{"compound": "PdFeBaP2", "space_group": "F222", "method": "r²SCAN", "formation enthalpy [eV/atom]": -0.8}